Computed values

We ran r²SCAN on La3Ir2PtGa3 (space group P-62m, #189) and found that its shear modulus is 32 GPa and its Young's modulus is 87 GPa.

We ran r²SCAN+rVV10 on CsAuCd2P2 (space group C2/m) and found that its shear modulus is 16 GPa and its Young's modulus is 41 GPa.

When CsNa2TaSe4 (space group I-42m, #121) is calculated with r²SCAN+rVV10, the shear modulus is 7.3 GPa and the Young's modulus is 20 GPa.

We ran GGA-PBE on ScCoGa (space group Pnma, #62) and found that its shear modulus is 35.5 GPa and its Young's modulus is 97 GPa.

We ran r²SCAN on CsYZnTe3 (space group Cmcm, #63) and found that its shear modulus is 12 GPa and its Young's modulus is 31 GPa.

We ran r²SCAN on MoCoP2 (space group P63/mmc) and found that its shear modulus is 129.2 GPa and its Young's modulus is 324 GPa.

We ran r²SCAN on TaIr7 (space group Fm-3m, #225) and found that its shear modulus is 225 GPa and its Young's modulus is 559 GPa.

We ran r²SCAN on CaGdZr3N5 (space group R3m, #160) and found that its shear modulus is 145 GPa and its Young's modulus is 351 GPa.

When YGa2Ge2 (space group R-3m, #166) is calculated with r²SCAN, the shear modulus is 34 GPa and the Young's modulus is 88 GPa.

We ran GGA-PBE on LaMn2Al2B (space group P4/mmm, #123) and found that its shear modulus is 82 GPa and its Young's modulus is 197 GPa.

When CeCu2Ge2 (space group I4/mmm, #139) is calculated with GGA-PBE, the shear modulus is 50.7 GPa and the Young's modulus is 129 GPa.

We ran GGA-PBE on ZrRu2 (space group P6_3/mmc, #194) and found that its shear modulus is 65 GPa and its Young's modulus is 178 GPa.